iPrOH adsorbed on Ru(0001), with a quarter layer of O in hcp hollows (2×2), 0.99 intact molecules per nm²; rev-vdW-DF2; shortest bond from adsorbate O to surface Ru: 2.20 Å